a-SiO$_{2}$ with a surface OH coverage of 4.1 per nm², Mo(CO)6 adsorbed on a full inhibitor layer of acetic acid (bound by AcOH + OH* → C2H3O2* + H2O; 3.4 per nm²), slab cell with a surface area of 1.45 nm² by HSE06-D3(BJ)//r²SCAN+rVV10 (remark: not checked against measurements; one patch of a glass that a learned potential made; the slab has a lower form) => molecular adsorption energy (negative if bound) -0.73 eV